Simulation summary

According to GGA-PBEsol, a vanadium-for-Zn substitution in stannite-type ZnCu2GeS4 (1 out of 4) (remark: doubtful: the moment doesn't fit the electron count, so bands are partly filled on this k-mesh) has a net spin moment of the cell of 0.852 μB and a largest spin moment on one atom of 0.834 μB.
At the r²SCAN level, manganese incorporated on the lead sublattice in pyrite-type PbO<sub>2</sub> (sublattice concentration 1/8) shows a net spin moment of the cell of 3 μB and a largest spin moment on one atom of 2.744 μB.